Simulation summary

According to HSE06, K2UNp2Te6 in No. 12 has a calculated electronic band gap of 1.2 eV.
According to r²SCAN, YMg2GeN in P4/mmm has a free-carrier plasma frequency of 0.93 eV, an rms band velocity at the Fermi level of 4.31 ×10⁵ m/s, an interconnect figure of merit ρλ of 276 ×10⁻¹⁶ Ω m², a lowest Drude plasma frequency of 0.30 eV, a ħω_p (max) of 1.12 eV and a figure of merit ρλ along the optimal transport axis of 196 ×10⁻¹⁶ Ω m².
According to r²SCAN, Y6SeS5 in No. 12 has a resistivity × MFP, worst axis of 26.3 ×10⁻¹⁶ Ω m².
At the r2SCAN+rVV10 level, Sr3YTe4 in No. 65 shows a bare conduction-electron plasma energy Ep of 2.92 eV, a minimum unscreened plasma energy over polarizations of 2.79 eV, a ħω of the lowest plasmon of 1.24 eV, a width of the transparent region above the plasmon frequency of 1.71 eV, a total solar absorptance of an opaque surface of 75 % and a light transmittance τv of a 10 nm layer of 89 %.
According to r²SCAN, In2(CN2)3 in No. 167 has an average QTAIM atomic volume of In of 12.6 Å3, an average QTAIM atomic volume of C of 6.8 Å3 and an average QTAIM atomic volume of N of 17.5 Å3.
According to r2SCAN+rVV10, Rb2CeSc2Se6 in C2/m has a splitting of the top two valence bands of 0.00 eV.
According to HSE06, BiAuS2 in R-3m has a calculated direct gap Eg^dir of 2.40 eV, a calculated electronic band gap Eg with SOC included of 0.80 eV and a calculated spin-orbit-corrected direct band-gap energy of 1.66 eV.
At the r²SCAN level, LaZnPO in No. 129 shows a dE_g/dP of -20.9 meV/GPa, a calculated band-gap deformation potential dE_g/d ln V of 1.64 eV, a calculated direct band gap deformation potential ∂Eg,dir/∂ln V of 1.64 eV and a bulk modulus (K) of 78.2 GPa.